DFT results

- 4H-SiC (P6$_{3}$mc), substitutional vanadium on the Si site next to a vacancy on the Si sublattice, 4H polytype, charge -2, spin 1/2, on the hexagonal site of Si and the quasi-cubic site of Si, about C1 symmetry, nucleus: C with 4 Si at 1.87 to 1.91 Å, 2.93 Å from the atom with the most spin: r2SCAN on HSE06 geometries (remark: the ground state is unsure; in a test radical the isotropic part was over 25% off the all-electron value) ¹³C isotropic hyperfine parameter a$_{iso}$ 14.5 MHz, dipolar ¹³C hyperfine coupling constant T (A∥ = a$_{iso}$ + 2T) 3.24 MHz